Simulation summary

At the optB88-vdW//rev-vdW-DF2 level, the CH3C(O)CC(CH3)O adsorbate on Ir(211) (remark: the same calculation in rev-vdW-DF2 missed its lab check) shows a formation energy (gas-phase references: CH4, H2O, H2) of 3.44 eV.

According to optB86b-vdW on r²SCAN geometries, Cu hopping between interstitial positions in AlTi2C (P63/mmc) (remark: not checked against measurements) has a migration barrier within the (001) plane of 0.60 eV, an upper bound on the migration barrier for three-dimensional diffusion of 6.54 eV and a solution energy at the highest saddle point, relative to bulk Cu of 0.89 eV.

At the optB88-vdW//rev-vdW-DF2 level, adsorbed Al(N(CH3)2)Br2 on γ-TiAl(110) with Al termination (remark: the same calculation in rev-vdW-DF2 missed its lab check) shows an adsorption energy, with more negative values meaning stronger binding of -2.53 eV and an E_form (ref. Al(s), HBr(g), CH4(g), NH3(g), H2(g)) of -3.35 eV.

At the ωB97X-D3(BJ) level, the oxidative addition of SiH2Cl2 to Ir(acac)(CO)2 to form Ir(SiH2Cl)(acac)Cl(CO)2 in the gas phase (acac: acetylacetonate) shows a net atomic charge of Ir in the product from Hirshfeld population analysis of 0.20 e.

According to binary-encounter-Bethe (BEB) theory on Hartree-Fock orbitals with an ωB97M-V threshold, gaseous PCl2Br (name: bromodichlorophosphine) (remark: not checked against measurements) has a total cross section for ionization by electron impact at 100 eV of 12.2 Å², a total cross section for ionization by electron impact at 200 eV of 9.30 Å², a total cross section for ionization by electron impact at 500 eV of 5.27 Å² and a total cross section for ionization by electron impact at 1000 eV of 3.14 Å².

According to r²SCAN-D4//PBE0-D3(BJ), the gas-phase reaction SiMe3(NHiPr) → SiMe3(NH2) + propene (remark: not checked against measurements) has an enthalpy of reaction at 298 K of 67.5 kJ/mol.

According to optB88-vdW//r²SCAN+rVV10, the reaction Hf(NMe2)4 → HfC8H24N4(H2)* (in which the surface's O-H bond parts, with what it took from the surface in brackets; Hf(NMe2)4 = tetrakis(dimethylamido)hafnium) at a full inhibitor layer of trimethoxy(propyl)silane (bound by Si(nPr)(OMe)3 + H* → SiC5H13O2* + CH4O; 1.6 per nm²), less one molecule per cell, on amorphous Ta2O5 surface bearing 4.7 OH groups per nm² (cell footprint 1.27 nm²) (remark: not checked against measurements; one patch of a glass that a learned potential made; the slab has a lower form) has an adsorbed-product state energy with respect to the isolated reactants of -1.94 eV.

According to r²SCAN, a vacant Al site (Va_Al) in Al3Pt2 (P-3m1) (Al site with multiplicity 1 and Wyckoff letter a) has a relaxation volume V_rel calculated with a supercell of 180 lattice sites of -5.7 Å^3 and a shortest vacancy–Pt distance of 2.58 angstrom.

At the rev-vdW-DF2 level, the AlH2Br adsorbate on W(110) (remark: some starts fell apart, so it may be short-lived) shows a ΔE_ZPE upon adsorption of 0.05 eV, a sum of net atomic Bader charges over the adsorbate of -0.23 e, an adsorbate-induced work function change, one adsorbate per 1.14 nm² of 0.35 eV and a harmonic ν_max of the adsorbate of 1563 cm^-1.

At the PBEsol on r²SCAN+rVV10 geometries level, a shorted capacitor of wurtzite GaN (0001) between N-ended ZrN(111) electrodes (8 cation planes thick, rock-salt ZrN strained to fit the film, abrupt single-domain model) (remark: the same calculation in r2SCAN+rVV10 missed its lab check; carriers spilled into the film in r2SCAN+rVV10, so barriers and fields reflect a pinned band edge, not the interface; includes any change in the interface's bonding) shows an n-type Schottky barrier for P away from the electrode relative to P toward it of -1.09 eV.

At the B3LYP-D4/C-PCM level, Si-Si dimer bond cleavage by aqueous HF2⁻ at SiH-Si in the H-terminated nine-atom Si(100) cage cluster model of silicon (3 added explicit waters, c(etchant) = 1 mol/L, along the associative path) (remark: this method missed its lab check) shows a Gibbs free energy increase at 25 °C between the two points that define the ωB97M-V barrier of 88.2 kJ/mol.

According to scalar-relativistic r²SCAN, a neutral V atom interacting with a neutral Ni atom in vacuum (lowest-lying electronic state obtained) has an E(next) − E(lowest) for the electron configurations found at R = 1.4 Å of 0.08 eV, an E(next) − E(lowest) for the electron configurations found at R = 1.5 Å of 0.06 eV, an E(next) − E(lowest) for the electron configurations found at R = 1.6 Å of 0.05 eV, an E(next) − E(lowest) for the electron configurations found at R = 1.8 Å of 0.07 eV and an E(next) − E(lowest) for the electron configurations found at R = 2 Å of 0.08 eV.

At the HSE06 level, N on O's site next to a vacancy of Mg in MgO (Fm-3m) (charge -2, spin 1/2, about C4v symmetry, nucleus: O with 6 Mg at 2.09 to 2.18 Å, 2.96 Å from the atom with the most spin, mean of 4 alike) shows a smallest-magnitude principal value of the ¹⁷O hyperfine tensor of -2.45 MHz, a principal component of A(¹⁷O) with the second-largest magnitude of -2.45 MHz, a ¹⁷O principal hyperfine coupling constant (largest in magnitude) of -10.5 MHz and a core-polarization contribution to the ¹⁷O isotropic hyperfine coupling constant of 1.93 MHz.

According to r²SCAN-D4//ωB97X-D3(BJ), the gas-phase oxidative addition Ir(hfac)(CO) + NH3 → IrH(hfac)(NH2)(CO) (hfac: hexafluoroacetylacetonate) (remark: the same calculation in ωB97M-V missed its lab check on activation energies) has a singlet TS enthalpy relative to isolated reactants (T = 298 K) of -92.5 kJ/mol.

According to LAK on r²SCAN geometries, F-43m InP with [Si_In] = 1.2×10²¹ cm⁻³ (6.25% of In sites) (ordered doping with neutral centers, lattice parameters constrained to undoped r2SCAN+rVV10 values, excluding spin-orbit coupling) (remark: the same calculation in HSE06 missed its lab check; the sampled k-points may miss some valleys) has a shift of the absorption edge to higher energy in the dopant-free host with the same number of extra electrons in jellium of 0.997 eV, an electron optical mass in the jellium-doped pure host at equal carrier density of 0.326 m_e and a bare plasma frequency ωp of the dopant-free host with equally many electrons in jellium of 2.28 eV.

At the HSE06 on r²SCAN geometries level, an O atom (neighbours Zn at 1.94 Å (which has 4 O), Zn at 1.95 Å (4 O), In at 2.10 Å (5 O), In at 2.38 Å (6 O); 2.38 Å from the defect) at interstitial H (charge 0; as H on metal; nearest metals Zn at 2.0 Å, In at 2.2 Å, Zn at 2.6 Å, In at 2.8 Å and In at 3.1 Å) in amorphous In-Ga-Zn oxide (In:Ga:Zn = 4:1:1) (remark: a learned potential made the glass; the structure isn't a minimum in HSE06; this form is never the stable one in HSE06) shows a s-like net spin within the atom's PAW radius of 0.003 electrons and a spin-up minus spin-down p occupancy of the atom's PAW sphere of 0.093 electrons.

According to r²SCAN + Boltzmann transport with a constant mean free path, Ti6Ge5 (Ibam) (at the r2SCAN equilibrium geometry, lattice constants ordered c < a < b) (remark: not checked against measurements) has a transverse orbital magnetoresistance ratio averaged over three axes for field times mean free path of 100 T nm of 4.8 %, a transverse orbital magnetoresistance ratio averaged over three axes for field times mean free path of 1000 T nm of 96 %, a longitudinal orbital magnetoresistance Δρ/ρ at Bℓ = 100 T nm, averaged over three axes of 2.1 % and a longitudinal orbital magnetoresistance Δρ/ρ at Bℓ = 1000 T nm, averaged over three axes of 32 %.

At the r²SCAN level, iron interstitial at the Lomer edge dislocation in Si (Fd-3m) (Burgers vector 1/2⟨110⟩, line along ⟨110⟩, glide plane (001), core structure: 5/7 ring, one defect per 15.4 Å of line) (remark: not checked against measurements; the crystal between the cell's cores is strongly sheared) shows an ε(+1/0) − E_VBM in the bulk of 0.15 eV.

According to rev-vdW-DF2//r²SCAN+rVV10, the reaction WCl5 → WCl4* + Cl* on amorphous Al2O3 surface bearing 7.2 OH groups per nm² (cell footprint 1.11 nm²) (remark: r2SCAN+rVV10 missed its lab check on barriers; a higher saddle may lie on the way; an unconfirmed saddle; includes a surface proton's move; one patch of a glass that a learned potential made; other bonds change too; the adsorbed molecule has a nearly broken bond; the slab has a lower form) has an activation barrier from the adsorbed state of 0.50 eV.

According to ωB97M-V/SMD//B3LYP-D4, aqueous Si–N bond hydrolysis in the silicon nitride model cluster Si(NHSiH3)2(NH2)-NH2 with assistance from H2PO4⁻ (3 added explicit waters, c(etchant) = 1 mol/L, along the associative path) (remark: this method missed its lab check; ωB97M-V's Si-N barriers are far below those from measured etch rates) has a Δ‡G at 25 °C (greatest increase from the reactants or any preceding local minimum) of 50.3 kJ/mol and a log10 of the per-bond transition state theory rate in s⁻¹ at 25 °C in 1 M etchant of 4.0.

At the HSE06 ΔSCF on r²SCAN geometries level, an O atom (neighbours Zn at 1.93 Å (which has 4 O), Zn at 2.08 Å (4 O), In at 2.13 Å (4 O), In at 2.48 Å (6 O); 1.81 Å from the defect) at an O vacancy (charge +2; the missing O was bonded to 4 In; nearest metals In at 2.2 Å, In at 2.5 Å, In at 2.6 Å, In at 2.6 Å and Zn at 2.9 Å) in amorphous ternary oxide containing indium and zinc in a mole ratio of 1 to 3 (remark: not checked against measurements; a learned potential made the glass; without the cell's charged background, about 0.2 eV higher per unit of positive charge) shows an O 1s core-level binding energy shift relative to the O average in the defect-free film of 0.92 eV.

According to r²SCAN, an isolated 0.64 nm thick (001) slab of TiAl3 (I4/mmm) (D022 structure, 3 atomic layers, both faces Al-terminated, 300 K, current along [110]) (remark: not checked against measurements) has a ballistic-limit G/W (chemical potential shift Δμ = -0.2 eV) of 2.95 G₀/nm, a ballistic-limit G/W (chemical potential shift Δμ = -0.1 eV) of 4.08 G₀/nm, a ballistic-limit G/W (chemical potential shift Δμ = +0.1 eV) of 6.33 G₀/nm and a ballistic-limit G/W (chemical potential shift Δμ = +0.2 eV) of 6.09 G₀/nm.

According to ωB97M-V//ωB97X-D3(BJ), gaseous GaMe2(NEt2) (name: (diethylamido)dimethylgallium) (remark: not checked against measurements) has an adiabatic IE of 7.27 eV.

According to r²SCAN, a Si-on-C antisite adjacent to interstitial H (Si_C–H_i) in 4H-SiC (4H polytype, charge +1, Cs symmetry, local vibrational mode: the 3rd highest of 3, mostly of atoms other than the defect's H, in a phonon gap) has a fractional contribution to the mode kinetic energy from a Si neighbour 1.48 Å away from the H of the defect of 0.37, a mode kinetic energy fraction on the larger contributor of 2 nearby Si atoms of 0.15, a normalised kinetic energy distribution (KED) weight of the Si atom contributing less to the mode out of 2 nearby of 0.14 and a fraction of the mode's kinetic energy localized on the defect's H atom of 0.06.

According to HSE06 on r²SCAN geometries, an O atom (bonded to 1 Ga and 2 Zn; 2.55 Å from the defect) at an O vacancy holding one H (charge -1; as H on metal; the missing O was bonded to 2 Ga and 1 Zn; nearest metals Ga at 1.8 Å, Zn at 2.0 Å, Ga at 2.4 Å, Zn at 2.5 Å and Zn at 3.1 Å) in amorphous mixed oxide of indium, gallium and zinc in the atomic proportions 1:3:6 (remark: such values missed their lab check; a learned potential made the glass; it may ionize in a larger cell; metals trap two of the electrons, and in HSE06 such forms are almost never as stable as charge +1) has an electric quadrupole coupling constant C_Q of the O-17 nucleus of 5.26 MHz.

At the r²SCAN level, Ag at the Σ11 (332)[1-10] symmetric tilt grain boundary in bcc Mo (solute on the Mo site 3.8 Å away from the interface plane, boundary area of 0.93 nm² per solute atom) (remark: this method missed its lab check) shows an energy change on moving the solute from a substitutional site in bulk Mo to the segregation site of -0.30 eV.

According to HISS, interstitial H near the interface of Al2O3 on GaN(0001) (4.6 Å into the amorphous Al2O3 from interface 2, the N face, (000-1), of GaN against Al2O3, bonded to 1 O at charge +1, bonded to 1 Al at charge -1, Fermi level at the VBM of GaN, against H2 molecules) (remark: one site in one model; its depth differs with its charge; not checked against measurements) has a defect formation energy E_f for q = +1 of -2.65 eV.

According to CCSD(T)//ωB97X-D3(BJ), the F-loss channel forming RuHF2⁻ in DEA to gaseous RuHF3 (remark: not checked against measurements; a ground state's spin is unsure) has a minimum energy thermochemically required for the reaction at 0 K of 1.12 eV.

According to HSE06 on r²SCAN geometries, Si3Ge (P-4m2) with Ga on 6.25% of the Ge sites (7.5×10²⁰ cm⁻³) (ordered alloy, periodic array of neutral dopants, at the undoped r2SCAN lattice, no spin-orbit coupling) (remark: not checked against measurements) has a valence-band shift ΔEv relative to the undoped crystal, aligned at the host cores of 0.149 eV, an unfolded spectral weight of the valence band maximum of 97 %, a VBM weight on Ga of 3.9 %, an EC(doped) − EC(undoped) with the host cores aligned of 0.071 eV, a spectral weight retained by the conduction band edge of 98 % and a fraction of the conduction band edge state on gallium of 2.0 %.

According to ωB97M-V//PBE0-D3(BJ), the gas-phase reaction HfCl3(NEtMe) → HfHCl3 + MeN=CHMe (remark: not checked against measurements; the saddle lies below the separated products) has an enthalpy of activation at 298 K (one step) of 170.9 kJ/mol, a Gibbs free energy of activation at 298 K and 1 bar (one step) of 174 kJ/mol, a Gibbs free energy of activation at 500 K and 1 bar (one step) of 175 kJ/mol and a Gibbs free energy of activation at 700 K and 1 bar (one step) of 175 kJ/mol.

At the r²SCAN level, an In atom (bonded to 6 O; 2.86 Å from the defect) at interstitial H (charge -1; as a hydroxyl; nearest metals Ga at 2.3 Å, In at 2.6 Å, In at 2.7 Å, Ga at 2.7 Å and In at 2.9 Å) in amorphous mixed oxide of indium, gallium and zinc in the atomic proportions 2:2:1 (remark: such values missed their lab check, which had only other elements; a learned potential made the glass; the structure isn't a minimum in HSE06; metals trap two of the electrons, and in HSE06 such forms are almost never as stable as charge +1; the sign means little, as η is near 1) shows a C_Q (e²qQ/h) of ¹¹⁵In of 121 MHz and an asymmetry parameter of the nuclear quadrupole interaction of 0.93.

According to ωB97X-D3(BJ), gaseous ZrCp(NH2)⁻ (doublet, anion of: amido(cyclopentadienyl)zirconium) (remark: a ground state's spin is unsure) has a ZPVE of 2.880 eV.